Crystal & Symmetry & Case & Method & Remark & Zero-field splitting D (spin-spin part only) [MHz] & Size of the zero-field splitting E (spin-spin part only) [MHz] \\
\hline
4H-silicon carbide & P6₃mc, hexagonal & carbon antisite on the silicon site complexed with a vacant silicon site (CSi–VSi), 4H polytype, charge -2, spin 1, on the hexagonal site of Si and the quasi-cubic site of Si, about C1 symmetry & r2SCAN on HSE06 geometries & such values missed their lab check; not corrected for spin contamination; D's sign means little & 2577 & 845 \\